Computed values

crystal; space group; theory; result
Yb2Pd3AuSi4; P-4m2; DFT (r2SCAN); "absorption of a small sphere in water (400 to 700 nm) 28 μm²/μm³; absorption of a small sphere in water (700 to 1350 nm) 5.6 μm²/μm³"
CuCoHfS4; Imma; DFT (r2SCAN); "nearest neighbours (Cu–S) 2.27 Å; nearest neighbours (Co–S) 2.34 Å; nearest neighbours (Hf–S) 2.51 Å"
K8Au6O; R-3; DFT (r2SCAN); "nearest neighbours (K–O) 2.62 Å; nearest neighbours (Au–Au) 2.95 Å; nearest neighbours (K–Au) 3.22 Å"
Cs3La2ErTe6; C2/m; r²SCAN+rVV10; "hole mass (along a) 0.52 m_e; hole mass (along b) 0.54 m_e; hole mass (normal to the ab plane) 3.0 m_e"
FrBaPS4; Pnma; r²SCAN+rVV10; "energy above hull 0.0 meV/atom; density 4.28 g/cm³; formation energy with spin-orbit coupling -1.436 eV/atom"
Bi2O2(BO3); Cmc21; DFT (r2SCAN); bulk modulus 84 GPa
CsHg5Cl11; C2/m; r²SCAN+rVV10; "electron mass within layers 0.45 m_e; electron density of states mass 0.54 m_e; effective density of conduction states at 300 K 9.9e+18 per cm³; distance to the next conduction band 0.96 eV; hole mass 4.0 m_e; hole mass within layers 6.5 m_e"
CaVO3; P-1; r²SCAN+U; "electron density of states mass 4.7 m_e; effective density of conduction states at 300 K 2.6e+20 per cm³; distance to the next conduction band of its spin 0.10 eV; distance to the conduction bottom of the other spin 0.75 eV; hole mass 6.1 m_e; hole density of states mass 5.6 m_e"
La4Ir2Te; R-3m; r²SCAN+rVV10; "shear modulus 21.3 GPa; Young's modulus 55.0 GPa; Poisson ratio 0.29; density 8.09 g/cm³; hydrostatic bulk modulus 40.8 GPa; universal anisotropy index 1.1"
SrZnGa2Al; I-4m2; DFT (r2SCAN); "permittivity at 633 nm (ε1) 11; permittivity at 633 nm (ε2) 23"
YPdPt4Al2; I4/mmm; DFT (r2SCAN); "states at the Fermi level per eV per atom of its element (Y 4d) 0.20; states at the Fermi level per eV per atom of its element (Pd 4d) 0.15; states at the Fermi level per eV per atom of its element (Pt 5d) 0.13; states at the Fermi level per eV per atom of its element (Al 3p) 0.18"
Fr2PdBr6; Fm-3m; hybrid DFT (HSE06); "computed least direct gap 1.63 eV; computed band gap with spin-orbit coupling 1.46 eV; computed least direct gap with spin-orbit coupling 1.62 eV"